At the ωB97M-V//ωB97X-D3(BJ) level, the gas-phase dissociation SnO(OH)2⁺ → SnO(OH)⁺ (rearranged) + OH (remark: not checked against measurements) shows a reaction energy for dissociation at 0 K of 1.99 eV. According to RPBE//r2SCAN+rVV10, the reaction Al-O-H* + HfCl4 → Al-O-HfCl3* + HCl (next cycle's ligand exchange; following O-H* + AlMe3 → O-AlMe2* + CH4 and then O-AlMe2* + H2O → O-AlMe(OH)* + CH4 and then O-AlMe(OH)* + H2O → O-Al(OH)2* + CH4; the grafted Al is bonded to one O and one OH of the surface) on α-cristobalite SiO2(101) with 4.9 single Si-OH groups per nm² (1.63 nm² surface cell) (remark: r2SCAN+rVV10 missed its lab check on barriers) has a transition-state energy relative to the adsorbed state of 0.93 eV, a ΔE‡ measured from the infinitely separated reactants of 0.56 eV, an activation energy of the reverse reaction starting from the adsorbed products of 0.03 eV and an overall barrier height, largest energy difference between any state and a later, higher one, counting desorption of 0.93 eV. According to LDA on r2SCAN+rVV10 geometries, a substrate-free film of 6 cation layers cut parallel to (0001) from a wurtzite-type GaN crystal (P63mc) (no adsorbates) (remark: not checked against measurements; unsure, as the film's gap is nearly or fully closed in r2SCAN+rVV10; includes the effect of the field from its faces' net charge) has a surface excess energy per unit area relative to the parent crystal, averaged over both sides of 3.223 J/m² and a ΔE vs. bulk WZ (P63mc) of 588.9 meV per cation. At the HSE06 on r2SCAN geometries level, a Zn atom (bonded to 3 O; 2.60 Å from the defect) at interstitial H (charge -1; as a hydroxyl; nearest metals In at 2.5 Å, Zn at 2.6 Å, In at 2.8 Å, Zn at 2.8 Å and Zn at 2.8 Å) in amorphous InGaZnO4 with a low mass density of 4.75 g cm⁻³ (remark: such values missed their lab check; a learned potential made the glass; metals trap two of the electrons, and in HSE06 such forms are almost never as stable as charge +1; includes a lasting rearrangement of the glass) shows a ⁶⁷Zn C_Q of 26.5 MHz. According to PBEsol + Boltzmann transport with a constant mean free path, Sn4IrLi [I4/mcm] (at the r2SCAN equilibrium geometry) (remark: the same calculation in r2SCAN missed its lab check; the mean Hall coefficient's sign depends on the scattering that is assumed; so anisotropic that a polycrystal's value can lie far from the mean) has a low-field Hall coefficient R_0 for H ∥ a at T = 295 K of -5.06 ×10⁻¹⁰ m³/C, a low-field ordinary Hall coeff. (295 K, B ∥ c, n-type negative) of -12.8 ×10⁻¹⁰ m³/C and an orientation-averaged normal Hall coefficient at 295 K (low field, negative for n-type conduction) of -7.65 ×10⁻¹⁰ m³/C. At the r2SCAN ΔSCF on r2SCAN+rVV10 geometries level, a surface O atom (bonded to H and 2 Zr; donating an H bond to O; 1.0 Å below the surface's top heavy atom; one of 3 alike) of hydroxylated m-ZrO2(-111) termination (per nm²: 2.3 terminal OH, 2.3 μ-OH, 2.3 H2O) (remark: its lab check passed, but had no case like this) shows an O 1s binding energy (referenced to the vacuum level, calibrated to one measured line) of 536.10 eV, an O 1s chemical shift referenced to the substrate's own O 1s line of 1.59 eV, a ΔBE_initial(O 1s) vs. substrate peak of 0.49 eV and a final-state component of the O 1s CLS (referenced to the substrate line) of 1.10 eV. According to LAK on r2SCAN geometries, a Ga atom (neighbours O at 1.84, 1.86, 1.91 and 1.93 Å; nearest metal Ga at 3.23 Å; 4.41 Å from the defect) at an O vacancy (charge +1; the missing O was bonded to 3 In and 1 Ga; nearest metals Ga at 1.8 Å, In at 2.3 Å, In at 2.6 Å, In at 2.7 Å and Ga at 3.6 Å) in amorphous indium-gallium oxide (1:1 In:Ga) (remark: a learned potential made the glass; this form is never the stable one in HSE06) has a l = 0 component of the spin population in the atom's PAW augmentation sphere of 0.005 electrons, a spin-up minus spin-down p occupancy of the atom's PAW sphere of 0.005 electrons and a net spin of d character in the atom's projector augmented-wave sphere of 0.002 electrons. According to r2SCAN, the negative Frank partial dislocation in GaAs (gallium arsenide) [F-43m] (1/3⟨111⟩ partial dislocation, line along ⟨110⟩, fault in the (111) plane, core configuration of lowest energy found, periodic dipoles with 18 Å between cores) (remark: the same calculation in HSE06 missed its lab check) has a HOMO position above bulk E_v, both cores considered, bulk bandgap 0.96 eV of 0.08 eV and a lowest unoccupied level relative to the bulk VBM (over both cores, bulk band gap 0.96 eV) of 0.85 eV. At the B2GP-PLYP-D3(BJ)//ωB97X-D3(BJ) level, the gas-phase ion-pair formation e⁻ + GeHMe3 → GeHMe2⁺ + CH3⁻ + e⁻ (remark: not checked against measurements) shows a thermochemical threshold at 0 K of 10.11 eV. According to optB88-vdW//r2SCAN+rVV10, the reaction C6H5FN* + H* → FC6H4NH2 at a full inhibitor layer of FC6H4NH2 (bound by FC6H4NH2 + OH* → C6H5NF* + H2O; 3.6 per nm²) on amorphous Al2O3 surface with an OH density of 7.2 nm⁻² (1.11 nm² supercell) (remark: r2SCAN+rVV10 missed its lab check on layers' densities and losses; one patch of a glass that a learned potential made; the slab has a lower form) has a reaction barrier of 0.79 eV, a ΔE_r (products adsorbed on the surface) of 0.21 eV, a reaction energy including product desorption of 1.50 eV and a product desorption energy of 1.29 eV. At the PBEsol (partly with r2SCAN force constants) + T-matrix and Boltzmann transport level, phosphorus at the aluminum position (PAl) in zinc blende aluminum arsenide [F-43m] (neutral charge state) (remark: the same calculation in r2SCAN missed its lab check; from a small supercell, whose images affect the defect strongly; the force constants are rough) shows a phonon thermal conductivity at 300 K and a defect density of 1 × 10¹⁷ cm⁻³ of 70.0 W/mK, a phononic thermal conductivity at 300 K with 1 × 10¹⁸ defects per cubic centimeter of 66.1 W/mK, a lattice heat conductivity for 1 × 10¹⁹ defects per cubic centimeter at 300 K of 50.0 W/mK, a lattice thermal conductivity κ_L (300 K, 1e20 defects/cm³) of 23.6 W/mK and a phononic thermal conductivity at 300 K with 1 × 10²¹ defects per cubic centimetre of 7.07 W/mK. At the r2SCAN with HSE06 band edges level, boron at the germanium position (BGe) in zinc blende Ge0.5Si0.5 (remark: this method missed its lab check) shows a maximum stable charge state of 0.00 e and a lowest stable charge state of -1 e. According to scalar-relativistic CCSD(T), the isolated neutral W–Hg diatomic system (state: lowest found, energy reference: free atoms) (remark: not checked against measurements) has an E_int at R = 0.9 Å of 533.5 eV, an E_int at R = 1 Å of 328.4 eV and an E_int at R = 1.1 Å of 207.1 eV. According to scalar-relativistic Hartree-Fock, the isolated neutral Be–Os diatomic system (lowest electronic state found, head-on collision, vs. center-of-mass energy) (remark: not checked against measurements; lacks spin-orbit coupling, which matters here) has a distance of closest approach at 1 eV of 1.715 Å, a distance of closest approach at 3 eV of 1.552 Å, a distance of closest approach at 10 eV of 1.308 Å, a distance of closest approach at 30 eV of 1.052 Å and a distance of closest approach at 100 eV of 0.796 Å. According to detailed balance with unit sticking on rev-vdW-DF2, SiClF3 adsorbed on the Si-terminated (10-11) surface of hexagonal MoSi2 (remark: this method missed its lab check on binding energies) has a log10 of the thermal desorption rate constant k_des in s⁻¹ at 200 °C of 13.2, a log10 of the thermal desorption rate constant k_des in s⁻¹ at 300 °C of 13.6 and a log10 of the thermal desorption rate constant k_des in s⁻¹ at 400 °C of 13.7. At the rev-vdW-DF2 level, adsorbed SiI2CH2CHCH2 on the Si-terminated (011) facet of PtSi (axes chosen so that b < a < c) (remark: this method missed its lab check) shows an energy of formation from CH4(g), SiH4(g), HI(g) and H2(g) of -1.07 eV. According to RPBE on rescaled r2SCAN geometries, Al3Sc [Pm-3m] (remark: not checked against measurements) has a bulk Sharvin conductance per unit area in the [111] direction at 300 K of 0.535 ×10¹⁵ S/m². At the RPBE//rev-vdW-DF2 level, COH(ads) → CO(ads) + H(ads) on the Mo(111) surface shows an energy barrier for the surface reaction from the adsorbed initial state of 0.41 eV. At the a mean-field microkinetic model on rev-vdW-DF2 (worse than guessing on published processes) level, thermal ALD of TaN on N-terminated ε-TaN(10-11) from TaF5, then NH3, then H2 (doses: 10 Pa for 2 s then 100 Pa for 10 s then 100 Pa for 10 s, with 5 s purges) (remark: this model missed its lab check; the model lacks some of a nitride's states, so a lack of growth may be false; no growth of TaN; that may be false, as this functional puts deposition too far uphill; the amount may depend on the film's assumed reach) shows a net areal density of N atoms added per cycle at 300 °C of 0.14 atoms/nm² and a net areal density of Ta atoms added per cycle at 300 °C of 0.12 atoms/nm². According to ωB97M-V//ωB97X-D3(BJ), gaseous HfCp2F2 (name: bis(cyclopentadienyl)difluorohafnium) (remark: not checked against measurements; more diffuse functions might bind the anion more; the ion is at best metastable; a dipole-bound anion wouldn't show in this basis) has an EA_ad of -0.27 eV. According to RPBE + transition-state theory with r2SCAN vibrations, a single Al adatom on the Al-terminated (101) surface of D0_22-Al3V (ideal bulk truncation, energetically most favorable termination) (remark: the same calculation in r2SCAN missed its lab check on pure metals' adatoms; this ideal face wouldn't be stable in equilibrium) has a log10 of the defect diffusion coefficient in cm²/s at 300 °C perpendicular to [010] of -10.6. According to r2SCAN+rVV10 on rescaled r2SCAN geometries, diffusion of interstitial fluorine in NiSi (nickel monosilicide) [Pnma] (along the migration path, F displaces a host Si atom and occupies its site) (remark: not checked against measurements) has a migration energy for three-dimensional diffusion excluding zero-point energy of 0.80 eV and a 3D diffusion barrier with r2SCAN zero-point correction of 0.77 eV. According to PBEsol on r2SCAN+rVV10 geometries, a free-standing (111) film of 4 cation layers cut from polar orthorhombic (Pca21) HfO2 (polar axis c, with 4 H2O taken up on each face and 1 × (H⁺ taken off on the positive face and H⁺ added on the negative face) per 45 Å² cell) (remark: not checked against measurements; some molecules are loosely bound and turn easily; sensitive to the arrangement of H) has a vacuum level difference between the polar faces (positive minus negative) of 0.89 eV. At the PBEsol level, the band of the antisymmetric Ge-Si stretch of SiH2 bonded to two Ge (one mode per cell) at the reacting site after the step SiH2(g) → SiH2* (at the two atoms of one dimer (bare Ge and bare Ge)) on bare Si(001)-2×1 (cell area 2.4 nm²) (remark: the product may have lower forms; less sure, as it couples to atoms that were held) shows a harmonic wavenumber of 305 cm^-1. According to PBEsol, the open step along [1-100] on the (0001) surface of Ru [P63/mmc] (unreconstructed, one layer high, from the vicinal (1 1 -2 14) surface with terraces 9.4 Å wide, mean of two alternating steps, mean over the Ru atoms with 6 neighbours within 3.15 Å) has an outward displacement from the bulk position normal to the vicinal surface of -0.16 Å, an average change from bulk in the lengths of bonds to neighboring atoms of -3.2 % and a mean energy of the filled d states (E_F set to zero) of -2.46 eV. At the r2SCAN-D4/SMD//B3LYP-D4 level, OH⁻-induced Si–N bond breaking in water at the Si(OH)-NH vertex of a Si4(NH)6 cage that represents silicon nitride and carries H at its remaining vertices (3 added explicit waters, c(etchant) = 1 mol/L, along the associative path) (remark: this method missed its lab check) shows a reactant-complex free energy at 25 °C, referenced to the free reactants of -17.4 kJ/mol, a Gibbs free energy of the first transition state (Si-O bond formation and H transfer) relative to the separated reactants at 25 °C of 46.2 kJ/mol, a relative Gibbs energy of the intermediate adduct (25 °C, separated reactants taken as zero) of 17.6 kJ/mol, a G_rel of the second TS (Si–N bond rupture with 2 H transfers, 25 °C, isolated reactants = 0) of 22.5 kJ/mol and a Gibbs energy ΔG of the post-reactive complex relative to the reactants at infinite separation (25 °C) of -109.6 kJ/mol. According to rev-vdW-DF2, CH3CHCH2(ads) → CH2CHCH2(ads) + H(ads) on the Rh(211) surface (remark: this method missed its lab check) has an energy barrier for the surface reaction from the adsorbed initial state of 0.17 eV and an apparent activation energy relative to the gas-phase reactant of -1.51 eV. According to transition-state theory with Eckart tunneling on ωB97M-V//ωB97X-D3(BJ), the gas-phase reaction SiCl(CH3)3 + Si(OCH3)(OSiH3)3 → Si(CH3)3(OSi(OSiH3)3) + CH3Cl (second reactant: a molecular model of a methoxy group; surface modeled: silica) (remark: not checked against measurements; one step's saddle wasn't found in DFT) has a log10 of the ratio of reaction rate to collision rate at 100 °C in the high-pressure limit of -39.3, a log10 of the ratio of reaction rate to collision rate at 200 °C in the high-pressure limit of -32.5, a log10 of the ratio of reaction rate to collision rate at 300 °C in the high-pressure limit of -28.0 and a log10 of the ratio of reaction rate to collision rate at 400 °C in the high-pressure limit of -24.8. At the r2SCAN with spin–orbit coupling + Boltzmann transport with a constant relaxation time level, SrSn [Cmcm] (r2SCAN structure, axes c < a < b) (remark: the same calculation in r2SCAN missed its lab check on Hall coefficients for a constant mean free path; the mean Hall coefficient's sign depends on the scattering that is assumed; so anisotropic that a polycrystal's value can lie far from the mean) shows a low-field Hall coefficient R_0 for H ∥ a at T = 295 K of -8.20 ×10⁻¹⁰ m³/C, an ordinary low-field Hall coefficient R_H for B ∥ b at 295 K (negative for electrons) of 15.1 ×10⁻¹⁰ m³/C, a low-field ordinary Hall coeff. (295 K, B ∥ c, n-type negative) of 1.79 ×10⁻¹⁰ m³/C and an orientation-averaged normal Hall coefficient at 295 K (low field, negative for n-type conduction) of 2.91 ×10⁻¹⁰ m³/C. At the optB88-vdW//rev-vdW-DF2 level, the elementary step Si2H6* → SiH3SiH2* + H* on the Si-terminated (210) surface of HfSi (cell with b < c < a) (remark: not checked against measurements) shows a reaction energy E_rxn, non-interacting separate adsorbates of -0.40 eV. According to LAK + Boltzmann transport with a constant mean free path, PbNb3S6 [P63/mcm] (r2SCAN structure) (remark: the same calculation in r2SCAN missed its lab check; so anisotropic that a polycrystal's value can lie far from the mean; numerically unsure, as it hardly conducts in one direction) has a low-field Hall coefficient R_0 for H ∥ a at T = 295 K of 8.35 ×10⁻¹⁰ m³/C, a low-field ordinary Hall coeff. (295 K, B ∥ c, n-type negative) of 16.5 ×10⁻¹⁰ m³/C and an orientation-averaged normal Hall coefficient at 295 K (low field, negative for n-type conduction) of 11.1 ×10⁻¹⁰ m³/C. At the optB88-vdW//rev-vdW-DF2 level, IrI3 adsorbed on Al/Ir-terminated IrAl(110) (remark: the same calculation in rev-vdW-DF2 missed its lab check on binding energies; some starts fell apart, so it may be short-lived) shows a free energy of adsorption with harmonic vibrational contributions at 200 °C and 10 Pa of -4.16 eV, a free energy of adsorption with harmonic vibrational contributions at 300 °C and 10 Pa of -3.86 eV and a free energy of adsorption with harmonic vibrational contributions at 400 °C and 10 Pa of -3.55 eV.